At the r²SCAN level, AlCu₂GaS₄ (I-4) shows a lattice thermal conductivity along a at 300 K by the Boltzmann equation in r2SCAN of 8.31 W/(m K), a lattice thermal conductivity along b at 300 K by the Boltzmann equation in r2SCAN of 8.31 W/(m K), a lattice thermal conductivity along c at 300 K by the Boltzmann equation in r2SCAN of 7.88 W/(m K), a free path beyond which half of the heat is carried at 300 K by the Boltzmann equation in r2SCAN of 285.5 nm, a mean lattice thermal conductivity with one isotope of each element at 300 K by the Boltzmann equation in r2SCAN of 8.20 W/(m K) and a share of the heat-carrying phonons' scattering that is by four-phonon collisions at 300 K by the Boltzmann equation in r2SCAN of 13.0 %. According to r²SCAN, lead aluminate (Ama2) has a lattice thermal conductivity along a at 300 K by the Boltzmann equation in r2SCAN of 2.03 W/(m K), a lattice thermal conductivity along b at 300 K by the Boltzmann equation in r2SCAN of 2.92 W/(m K), a lattice thermal conductivity along c at 300 K by the Boltzmann equation in r2SCAN of 1.85 W/(m K), a free path beyond which half of the heat is carried at 300 K by the Boltzmann equation in r2SCAN of 2.5 nm, a mean lattice thermal conductivity with one isotope of each element at 300 K by the Boltzmann equation in r2SCAN of 2.27 W/(m K) and a share of the heat-carrying phonons' scattering that is by four-phonon collisions at 300 K by the Boltzmann equation in r2SCAN of 20.8 %. At the r²SCAN level, monoclinic zinc metasilicate pyroxene shows a lattice thermal conductivity along a at 300 K by the Boltzmann equation in r2SCAN of 2.40 W/(m K), a lattice thermal conductivity along b at 300 K by the Boltzmann equation in r2SCAN of 2.33 W/(m K), a lattice thermal conductivity along c at 300 K by the Boltzmann equation in r2SCAN of 5.28 W/(m K), a free path beyond which half of the heat is carried at 300 K by the Boltzmann equation in r2SCAN of 9.6 nm, a mean lattice thermal conductivity with one isotope of each element at 300 K by the Boltzmann equation in r2SCAN of 3.59 W/(m K) and a share of the heat-carrying phonons' scattering that is by four-phonon collisions at 300 K by the Boltzmann equation in r2SCAN of 15.5 %. At the r²SCAN level, BeCd₃Te₄ (P-43m) shows a lattice thermal conductivity along a at 300 K by the Boltzmann equation in r2SCAN of 4.71 W/(m K), a lattice thermal conductivity along b at 300 K by the Boltzmann equation in r2SCAN of 4.71 W/(m K), a lattice thermal conductivity along c at 300 K by the Boltzmann equation in r2SCAN of 4.71 W/(m K), a free path beyond which half of the heat is carried at 300 K by the Boltzmann equation in r2SCAN of 76.1 nm, a mean lattice thermal conductivity with one isotope of each element at 300 K by the Boltzmann equation in r2SCAN of 4.82 W/(m K) and a share of the heat-carrying phonons' scattering that is by four-phonon collisions at 300 K by the Boltzmann equation in r2SCAN of 20.7 %. According to r²SCAN, CdCu₂In₂Se₅ (Cm) (remark: without scattering by electrons) has a lattice thermal conductivity along a at 300 K by the Boltzmann equation in r2SCAN of 4.77 W/(m K), a lattice thermal conductivity along b at 300 K by the Boltzmann equation in r2SCAN of 5.15 W/(m K), a lattice thermal conductivity along c at 300 K by the Boltzmann equation in r2SCAN of 4.61 W/(m K), a mean lattice thermal conductivity with one isotope of each element at 300 K by the Boltzmann equation in r2SCAN of 4.87 W/(m K) and a lattice thermal conductivity in its best direction at 300 K by the Boltzmann equation in r2SCAN of 5.15 W/(m K). At the r²SCAN level, perovskite lanthanum lutetium oxide shows a lattice thermal conductivity along a at 300 K by the Boltzmann equation in r2SCAN of 2.93 W/(m K), a lattice thermal conductivity along b at 300 K by the Boltzmann equation in r2SCAN of 2.86 W/(m K), a lattice thermal conductivity along c at 300 K by the Boltzmann equation in r2SCAN of 2.79 W/(m K), a free path beyond which half of the heat is carried at 300 K by the Boltzmann equation in r2SCAN of 43.1 nm, a mean lattice thermal conductivity with one isotope of each element at 300 K by the Boltzmann equation in r2SCAN of 2.86 W/(m K) and a share of the heat-carrying phonons' scattering that is by four-phonon collisions at 300 K by the Boltzmann equation in r2SCAN of 17.4 %. According to r²SCAN+rVV10, AsNSr₂Zn (P2₁/m) has a lattice thermal conductivity along a at 300 K by the Boltzmann equation in r2SCAN of 3.61 W/(m K), a lattice thermal conductivity along b at 300 K by the Boltzmann equation in r2SCAN of 5.68 W/(m K), a lattice thermal conductivity along c at 300 K by the Boltzmann equation in r2SCAN of 2.83 W/(m K), a free path beyond which half of the heat is carried at 300 K by the Boltzmann equation in r2SCAN of 26.3 nm, a mean lattice thermal conductivity with one isotope of each element at 300 K by the Boltzmann equation in r2SCAN of 4.16 W/(m K) and a share of the heat-carrying phonons' scattering that is by four-phonon collisions at 300 K by the Boltzmann equation in r2SCAN of 7.5 %. According to r²SCAN+rVV10, Bi₄Te (P-3m1) (remark: without scattering by electrons; metallic, and in good metals electrons carry most of the heat; the lattice part leaves out scattering by electrons, so may be too high) has a lattice thermal conductivity along a at 300 K by the Boltzmann equation in r2SCAN of 2.10 W/(m K), a lattice thermal conductivity along b at 300 K by the Boltzmann equation in r2SCAN of 2.10 W/(m K), a lattice thermal conductivity along c at 300 K by the Boltzmann equation in r2SCAN of 0.73 W/(m K), a mean lattice thermal conductivity with one isotope of each element at 300 K by the Boltzmann equation in r2SCAN of 1.64 W/(m K) and a lattice thermal conductivity in its best direction at 300 K by the Boltzmann equation in r2SCAN of 2.10 W/(m K). At the r²SCAN level, K2ThS3 (C2/m) shows a lattice thermal conductivity along a at 300 K by the Boltzmann equation in r2SCAN of 2.33 W/(m K), a lattice thermal conductivity along b at 300 K by the Boltzmann equation in r2SCAN of 1.82 W/(m K), a lattice thermal conductivity along c at 300 K by the Boltzmann equation in r2SCAN of 1.42 W/(m K), a free path beyond which half of the heat is carried at 300 K by the Boltzmann equation in r2SCAN of 23.4 nm, a mean lattice thermal conductivity with one isotope of each element at 300 K by the Boltzmann equation in r2SCAN of 1.83 W/(m K) and a share of the heat-carrying phonons' scattering that is by four-phonon collisions at 300 K by the Boltzmann equation in r2SCAN of 11.0 %. At the r²SCAN level, HoMoN₂ (Pnma) (remark: without scattering by electrons; metallic, and in good metals electrons carry most of the heat; the lattice part leaves out scattering by electrons, so may be too high) shows a lattice thermal conductivity along a at 300 K by the Boltzmann equation in r2SCAN of 18.70 W/(m K), a lattice thermal conductivity along b at 300 K by the Boltzmann equation in r2SCAN of 32.75 W/(m K), a lattice thermal conductivity along c at 300 K by the Boltzmann equation in r2SCAN of 16.01 W/(m K), a mean lattice thermal conductivity with one isotope of each element at 300 K by the Boltzmann equation in r2SCAN of 23.58 W/(m K) and a lattice thermal conductivity in its best direction at 300 K by the Boltzmann equation in r2SCAN of 32.75 W/(m K). At the r²SCAN level, ClLuO₃Se (Pnma) shows a lattice thermal conductivity along a at 300 K by the Boltzmann equation in r2SCAN of 1.24 W/(m K), a lattice thermal conductivity along b at 300 K by the Boltzmann equation in r2SCAN of 3.78 W/(m K), a lattice thermal conductivity along c at 300 K by the Boltzmann equation in r2SCAN of 2.19 W/(m K), a free path beyond which half of the heat is carried at 300 K by the Boltzmann equation in r2SCAN of 20.6 nm, a mean lattice thermal conductivity with one isotope of each element at 300 K by the Boltzmann equation in r2SCAN of 2.43 W/(m K) and a share of the heat-carrying phonons' scattering that is by four-phonon collisions at 300 K by the Boltzmann equation in r2SCAN of 19.8 %. At the r²SCAN level, GaO₄ScZn (R3m) shows a lattice thermal conductivity along a at 300 K by the Boltzmann equation in r2SCAN of 16.94 W/(m K), a lattice thermal conductivity along b at 300 K by the Boltzmann equation in r2SCAN of 16.94 W/(m K), a lattice thermal conductivity along c at 300 K by the Boltzmann equation in r2SCAN of 9.91 W/(m K), a free path beyond which half of the heat is carried at 300 K by the Boltzmann equation in r2SCAN of 73.3 nm, a mean lattice thermal conductivity with one isotope of each element at 300 K by the Boltzmann equation in r2SCAN of 14.88 W/(m K) and a share of the heat-carrying phonons' scattering that is by four-phonon collisions at 300 K by the Boltzmann equation in r2SCAN of 6.7 %. According to r²SCAN, orthorhombic tantalum(V) nitride has a lattice thermal conductivity along a at 300 K by the Boltzmann equation in r2SCAN of 16.63 W/(m K), a lattice thermal conductivity along b at 300 K by the Boltzmann equation in r2SCAN of 11.06 W/(m K), a lattice thermal conductivity along c at 300 K by the Boltzmann equation in r2SCAN of 13.71 W/(m K), a free path beyond which half of the heat is carried at 300 K by the Boltzmann equation in r2SCAN of 77.3 nm, a mean lattice thermal conductivity with one isotope of each element at 300 K by the Boltzmann equation in r2SCAN of 13.80 W/(m K) and a share of the heat-carrying phonons' scattering that is by four-phonon collisions at 300 K by the Boltzmann equation in r2SCAN of 5.2 %. At the r²SCAN level, BeO₄Zn₃ (I-42m) shows a lattice thermal conductivity along a at 300 K by the Boltzmann equation in r2SCAN of 23.68 W/(m K), a lattice thermal conductivity along b at 300 K by the Boltzmann equation in r2SCAN of 23.68 W/(m K), a lattice thermal conductivity along c at 300 K by the Boltzmann equation in r2SCAN of 21.62 W/(m K), a free path beyond which half of the heat is carried at 300 K by the Boltzmann equation in r2SCAN of 117.1 nm, a mean lattice thermal conductivity with one isotope of each element at 300 K by the Boltzmann equation in r2SCAN of 24.75 W/(m K) and a share of the heat-carrying phonons' scattering that is by four-phonon collisions at 300 K by the Boltzmann equation in r2SCAN of 6.6 %. At the r²SCAN+rVV10 level, As₂CaMgSr (Cmc2₁) shows a lattice thermal conductivity along a at 300 K by the Boltzmann equation in r2SCAN of 3.63 W/(m K), a lattice thermal conductivity along b at 300 K by the Boltzmann equation in r2SCAN of 2.26 W/(m K), a lattice thermal conductivity along c at 300 K by the Boltzmann equation in r2SCAN of 2.63 W/(m K), a free path beyond which half of the heat is carried at 300 K by the Boltzmann equation in r2SCAN of 24.7 nm, a mean lattice thermal conductivity with one isotope of each element at 300 K by the Boltzmann equation in r2SCAN of 2.87 W/(m K) and a share of the heat-carrying phonons' scattering that is by four-phonon collisions at 300 K by the Boltzmann equation in r2SCAN of 8.2 %. At the r²SCAN level, half-Heusler PtSnZr shows a lattice thermal conductivity along a at 300 K by the Boltzmann equation in r2SCAN of 16.51 W/(m K), a lattice thermal conductivity along b at 300 K by the Boltzmann equation in r2SCAN of 16.51 W/(m K), a lattice thermal conductivity along c at 300 K by the Boltzmann equation in r2SCAN of 16.51 W/(m K), a free path beyond which half of the heat is carried at 300 K by the Boltzmann equation in r2SCAN of 61.8 nm, a mean lattice thermal conductivity with one isotope of each element at 300 K by the Boltzmann equation in r2SCAN of 17.39 W/(m K) and a share of the heat-carrying phonons' scattering that is by four-phonon collisions at 300 K by the Boltzmann equation in r2SCAN of 5.2 %.